Simulation summary

| crystal | system | theory | remark | C_Q (e²qQ/h) of ⁷¹Ga [MHz] |
|---|---|---|---|---|
| amorphous InGaZnO4 with a low mass density of 5.24 g cm⁻³ | Ga atom (bonded to 5 O; 3.97 Å from the defect) at an O vacancy holding one H (charge +1; as H on metal; the missing O was bonded to 2 In and 1 Ga; nearest metals In at 2.0 Å, Ga at 2.0 Å, In at 2.1 Å, Ga at 3.0 Å and In at 3.5 Å) | HSE06 on r²SCAN geometries | such values missed their lab check; a learned potential made the glass | -9.1 |